DFT results

TASK run on interstitial O near the interface of SiO2 on Si(001) under 1.5% biaxial compression, 0.1 Å into the Si from interface 1, bonded to 2 Si at charge 0, bonded to 2 Si at charge -2 (remark: one site in one model; shallow levels aren't counted) finished: charge state stable for all Fermi levels in the Si band gap = 0.00 e
r²SCAN run on Si dangling bond (backed by two Si and one O) with P in place of the Si near the interface of HfO2 on Si(001), in the silicon layer, 0.6 Å away from interface 2 with HfO2, bottom (001) face (remark: one site in one model; shallow levels aren't counted) finished: charge state stable for all Fermi levels in the Si band gap = 0.00 e
r²SCAN run on a regular Si-Si bond near the interface of Si4O5N2 on Si(001), 0.1 Å into the amorphous Si4O5N2 from interface 2, at a site bonded to 1 N + 3 Si (remark: one site in one model; shallow levels aren't counted; a lower state of another sort isn't counted) finished: charge state stable for all Fermi levels in the Si band gap = 0.00 e
TASK run on vacant O site near the interface of the HfO2/SiO2 stack on the (001) face of Si, 0.2 Å into the Si from interface 4, the lower (001) face of Si against SiO2, at a site bonded to 2 Si (remark: one site in one model; shallow levels aren't counted) finished: charge state stable for all Fermi levels in the Si band gap = 0.00 e